Computed values

B substituting for Si at the CoSi(001)/Si(001) interface, 1.35×10¹⁴ per cm² / HSE (remark: the contact is strongly strained; the reference site may not be converged; an idealized interface; the same calculation in r2SCAN failed its lab check) / segregation energy (from the interior of Si): -0.94 eV / segregation energy (from the interior of CoSi): -1.33 eV / partition energy (inside CoSi less inside Si): 0.40 eV
Se in place of Si at the interface of Er3Si5(11-21) on Si(001), 1.69×10¹⁴ per cm² / HSE (remark: another sort of site lies lower; a lone dopant may differ; an idealized interface; the same calculation in r2SCAN failed its lab check) / segregation energy (from the interior of Si): -2.76 eV / segregation energy (from the interior of Er3Si5): -0.16 eV / partition energy (inside Er3Si5 less inside Si): -2.59 eV